Calculated properties

Formula, Symmetry, System, Method, Remark, Separation r(Ir–Ir) of the neighboring atoms pulled apart most on loading to 8% mean linear strain [Å], Separation r(Ir–Ir) of the neighboring atoms pulled apart most on loading to 10% mean linear strain [Å], Separation r(Ir–Ir) of the neighboring atoms pulled apart most on loading to 12% mean linear strain [Å], Separation r(Ir–Ir) of the neighboring atoms pulled apart most on loading to 14% mean linear strain [Å], Separation r(Ir–Ir) of the neighboring atoms pulled apart most on loading to 16% mean linear strain [Å], Separation r(Ir–Ir) of the neighboring atoms pulled apart most on loading to 18% mean linear strain [Å]
Ir, Fm-3m, in hydrostatic tension, r2SCAN meta-GGA, past the first instability in r2SCAN, 2.935, 2.990, 3.044, 3.098, 3.153, 3.207